1. Se2Si (space group P3_121), +1% biaxial strain in the (0001) plane, other dimensions held: PET-OMat-S+D3(BJ) (machine-learned potential) lowest Γ-point phonon frequency excluding acoustic modes (imaginary reported as negative) 39.04 cm-1
2. copper scandium aluminum oxide (CuSc2Al3O8) (space group P1): MACE-MPA-0 (machine-learned potential) (remark: doubtful) lowest Γ-point phonon frequency excluding acoustic modes (imaginary reported as negative) 56.53 cm-1
3. ordered Hf0.5Zr0.5 (space group P-6m2), at 4.5 GPa: GGA-PBE lowest Γ-point phonon frequency excluding acoustic modes (imaginary reported as negative) 83.04 cm-1
4. vanadium tantalum oxide (VTaO4) (space group P-4m2): CHGNet 0.3.0 (machine-learned potential) lowest Γ-point phonon frequency excluding acoustic modes (imaginary reported as negative) -121.9 cm-1
5. 1T-TiSe2 (space group P-3m1), -0.75% biaxial strain in the (0001) plane: DFT-LDA lowest Γ-point phonon frequency excluding acoustic modes (imaginary reported as negative) 144.2 cm-1
6. In2PSb (space group P-4m2): DFT-LDA lowest Γ-point phonon frequency excluding acoustic modes (imaginary reported as negative) 48.47 cm-1
7. GeIrNiSi (space group P4mm): SevenNet-0 (machine-learned potential) lowest Γ-point phonon frequency excluding acoustic modes (imaginary reported as negative) 57.54 cm-1
8. TaNbC2 (space group P4/mmm), +0.75% uniaxial strain along [110]: GGA-PBEsol lowest Γ-point phonon frequency excluding acoustic modes (imaginary reported as negative) 178.4 cm-1
9. cadmium fluoride (CdF2), free-standing 2D crystal, +1.6% uniaxial strain along a shortest lattice vector: r²SCAN lowest Γ-point phonon frequency excluding acoustic modes (imaginary reported as negative) 253.5 cm-1
10. AlGaNP (space group R3m), at 2.5 GPa: GGA-PBEsol lowest Γ-point phonon frequency excluding acoustic modes (imaginary reported as negative) 116.0 cm-1
11. Ni4GeSi3 (space group R3): GGA-PBE lowest Γ-point phonon frequency excluding acoustic modes (imaginary reported as negative) 102.9 cm-1
12. Ta-W-Al compound TaWAl (space group P-6m2): GGA-PBEsol lowest Γ-point phonon frequency excluding acoustic modes (imaginary reported as negative) -176.7 cm-1
13. tantalum tungsten vanadium phosphide (Ta2WVP4) (space group P3m1): SevenNet-l3i5 (machine-learned potential) lowest Γ-point phonon frequency excluding acoustic modes (imaginary reported as negative) 80.75 cm-1
14. elpasolite Cl6Cs2LaLi: GGA-PBEsol lowest Γ-point phonon frequency excluding acoustic modes (imaginary reported as negative) 15.43 cm-1, average ε_∞ 3.025, directionally averaged long-wavelength refractive index 1.739, optical birefringence (extraordinary minus ordinary) 0.000
15. Al2CS (space group R3m), -1% uniaxial strain along [11-20]: DFT-LDA lowest Γ-point phonon frequency excluding acoustic modes (imaginary reported as negative) 141.5 cm-1
16. ordered Hf0.5Zr0.5S2 (space group P-3m1): DFT-LDA lowest Γ-point phonon frequency excluding acoustic modes (imaginary reported as negative) 29.34 cm-1
17. hafnium vanadium niobium silicide (HfVNb2Si8) (space group Imm2): MACE-MPA-0 (machine-learned potential) lowest Γ-point phonon frequency excluding acoustic modes (imaginary reported as negative) 94.83 cm-1
18. half-Heusler InLiSn: PBE+D3(BJ) lowest Γ-point phonon frequency excluding acoustic modes (imaginary reported as negative) 153.5 cm-1
19. scandium yttrium nitride (ScYN2) (space group R-3m): r²SCAN lowest Γ-point phonon frequency excluding acoustic modes (imaginary reported as negative) 121.6 cm-1
20. lanthanum silver oxide (LaAgO2) (space group R-3m), +1% uniaxial strain along [0001]: PET-OMAD-S (machine-learned potential) lowest Γ-point phonon frequency excluding acoustic modes (imaginary reported as negative) 76.07 cm-1
21. BrCl2K3 (space group I4/mmm): GGA-PBEsol lowest Γ-point phonon frequency excluding acoustic modes (imaginary reported as negative) 39.61 cm-1
22. coesite (O2Si) (space group C2/c): MACE-MPA-0 (machine-learned potential) lowest Γ-point phonon frequency excluding acoustic modes (imaginary reported as negative) 76.06 cm-1
23. 1T-PtSe2 (space group P-3m1): optB88-vdW (remark: doubtful: it relaxed to a cell whose proportions differ from the given one's by over 8%) lowest Γ-point phonon frequency excluding acoustic modes (imaginary reported as negative) 162.2 cm-1
24. ordered WSe0.5Te1.5, free-standing 2D crystal: PET-OMat-S (machine-learned potential) lowest Γ-point phonon frequency excluding acoustic modes (imaginary reported as negative) 72.03 cm-1